First-principles data

An antimony dopant on a phosphorus site (next to 2 Co, 1 Fe and 1 P) in monoclinic FeCoP4 (P2/m) (sublattice concentration 1/16) was studied in DFT-PBEsol, where its DOS within ~0.4 eV of E_F equals 0.270 states/eV per atom, its spin polarization near E_F equals 18.57 %, its total magnetization of the cell equals 1.403 μB and its highest spin magnetic moment among all atomic sites equals 0.518 μB.
Within r2SCAN+D3(BJ)-ATM, Pd substituting for Cu (site 2 of 2) in La2Cu3Ga (Fmmm) (5.56% Pd) is found to have a DOS within ~0.4 eV of E_F of 0.755 states/eV per atom.
trigonal Sc3Si5 (P31m) was studied in DFT-HSE06, where its DOS within ~0.4 eV of E_F equals 0.303 states/eV per atom.
Within SCAN+rVV10, Ga substituting for Si (5-fold site) in La2ScPd4Si3 (C222) (1 in 9) is found to have a DOS within ~0.4 eV of E_F of 0.605 states/eV per atom.
A hafnium dopant on a tin site in cubic Ti3Sn (Pm-3m) (sublattice concentration 1/8) was studied in r2SCAN-L, where its DOS within ~0.4 eV of E_F equals 1.402 states/eV per atom.
A neutral vacant hafnium site in Hf2CSe MAX phase (cell size N_atoms = 32) was studied in AM05, where its DOS within ~0.4 eV of E_F equals 0.229 states/eV per atom.
orthorhombic ScMoB2 (Amm2) was studied in DFT-r2SCAN, where its DOS within ~0.4 eV of E_F equals 0.358 states/eV per atom.
Within OFR2, a neutral hafnium antisite on the niobium site in trigonal Hf3NbC2Si2 (P3m1) (cell size N_atoms = 32) is found to have a DOS within ~0.4 eV of E_F of 0.384 states/eV per atom.
Within PBEsol+SOC, zircon-type praseodymium chromate(V) is found to have a DOS within ~0.4 eV of E_F of 1.201 states/eV per atom, a highest spin magnetic moment among all atomic sites of 1.725 μB and a largest single-atom μ_orb (magnitude) of 1.622 μB.
A molybdenum dopant on a manganese site in monoclinic MnAu7 (C2/m) (sublattice concentration 1/4) was studied in DFT-r2SCAN, where its DOS within ~0.4 eV of E_F equals 0.312 states/eV per atom, its spin polarization near E_F equals 1.88 %, its total magnetization of the cell equals 16.34 μB and its highest spin magnetic moment among all atomic sites equals 4.433 μB.
Within DFT-r2SCAN, a neutral vacant aluminum site in tetragonal Ti2MnFeRh2Al2 (P-4m2) (cell size N_atoms = 32) (remark: doubtful) is found to have a DOS within ~0.4 eV of E_F of 0.555 states/eV per atom, a spin polarization near E_F of 0.45 %, a total magnetization of the cell of 5.932 μB and a highest spin magnetic moment among all atomic sites of 3.581 μB.
cubic titanium arsenide(001) surface (P213) (12.5 Å thick) was studied in r2SCAN-L, where its DOS within ~0.4 eV of E_F equals 0.603 states/eV per atom.
An antimony dopant on a tin site in orthorhombic Ba5In2Sn (Fmmm) (sublattice concentration 1/4) was studied in optPBE-vdW, where its DOS within ~0.4 eV of E_F equals 1.093 states/eV per atom.
A sodium dopant on a tantalum site (site 1 of 2) in 6R-tantalum diselenide (R3m) (sublattice concentration 1/8) was studied in HISS (remark: doubtful: the cells may differ in a second way, such as a distortion that only some of them made, so their differences needn't come from the stated change), where its DOS within ~0.4 eV of E_F equals 0.334 states/eV per atom.
Within DFT-r2SCAN, a neutral vacant palladium site in tetragonal FePtPdCu (I-4m2) (cell size N_atoms = 32) is found to have a DOS within ~0.4 eV of E_F of 0.443 states/eV per atom, a spin polarization near E_F of -43.69 %, a total magnetization of the cell of 31.95 μB and a highest spin magnetic moment among all atomic sites of 3.506 μB.
Within DFT-r2SCAN, a germanium dopant on an indium site (10-fold site) in tetragonal NiIn5 (I4/mcm) (sublattice concentration 1/20) (remark: doubtful) is found to have a DOS within ~0.4 eV of E_F of 0.315 states/eV per atom.
Within DFT-r2SCAN, a gold dopant on a silver site in cubic MgAg2In (Fm-3m) (sublattice concentration 1/16) (remark: doubtful) is found to have a DOS within ~0.4 eV of E_F of 0.226 states/eV per atom.
CoRh2S4 (Fd-3m) was studied in DFT (LDA), where its DOS within ~0.4 eV of E_F equals 0.571 states/eV per atom.
Co substituting for Pt in Zr4PtCu (P4/mmm) (1 in 4) was studied in DFT-HSE06, where its DOS within ~0.4 eV of E_F equals 0.528 states/eV per atom, its spin polarization near E_F equals -1.20 %, its total magnetization of the cell equals 1.207 μB and its highest spin magnetic moment among all atomic sites equals 1.874 μB.
Within DFT-HSE06, an iridium dopant on a cobalt site in cubic ZrCoNiSn (F-43m) (sublattice concentration 1/8) is found to have a DOS within ~0.4 eV of E_F of 0.633 states/eV per atom.
A phosphorus dopant on a nitrogen site (site 2 of 2) in tetragonal Nb4N3 (sublattice concentration 1/15) was studied in SOGGA, where its DOS within ~0.4 eV of E_F equals 0.440 states/eV per atom.
Within DFT-r2SCAN, a neutral vacant zinc site in tetragonal Ca4ZnAl (P4/mmm) (cell size N_atoms = 24) is found to have a DOS within ~0.4 eV of E_F of 0.747 states/eV per atom.
Within DFT-r2SCAN, orthorhombic AgCu9 (Cmmm) is found to have a DOS within ~0.4 eV of E_F of 0.270 states/eV per atom.
Within GAM, orthorhombic SrCuO2 (Cmmm) is found to have a DOS within ~0.4 eV of E_F of 0.325 states/eV per atom.
Within WC, a neutral vacant zirconium site in cubic ZrRh2Cu (Fm-3m) (cell size N_atoms = 32) is found to have a DOS within ~0.4 eV of E_F of 0.800 states/eV per atom.
Within DFT-r2SCAN, a neutral Pd vacancy (site 2 of 3) in Pd2O3 (Cmmm) (30-atom cell) is found to have a DOS within ~0.4 eV of E_F of 0.452 states/eV per atom.
A neutral native tellurium interstitial in triclinic TaMo3Se4Te4 (P1) (cell size N_atoms = 24) was studied in rMS-RPBEl (remark: doubtful: the cells may differ in a second way, such as a distortion that only some of them made, so their differences needn't come from the stated change), where its DOS within ~0.4 eV of E_F equals 0.242 states/eV per atom.
Within r2SCAN+SOC, a neutral Ir vacancy (next to 12 Ir) in Ir7Rh (Fm-3m) (32-atom cell) is found to have a DOS within ~0.4 eV of E_F of 0.978 states/eV per atom.
Within DFT (LDA), trigonal TaSn3S2Se6 (P3m1) is found to have a DOS within ~0.4 eV of E_F of 0.232 states/eV per atom.
Within r2SCAN+rVV10, A15 V3Au (Pm-3n) is found to have a DOS within ~0.4 eV of E_F of 1.326 states/eV per atom.
Within rev-vdW-DF2, AgCu4Bi (F-43m) (remark: doubtful) is found to have a DOS within ~0.4 eV of E_F of 0.249 states/eV per atom.
trigonal TaVN (P3m1) was studied in r2SCAN+SOC, where its DOS within ~0.4 eV of E_F equals 0.522 states/eV per atom.